When an O atom (bonded to 1 In and 2 Ga at 1.86 to 2.33 Å) in amorphous InGaZnO4 (defect-free, quenched sample 8) is calculated with LAK on r²SCAN geometries (remark: such values missed their lab check; a learned potential made the glass), the ¹⁷O QCC (C_Q) is 5.90 MHz.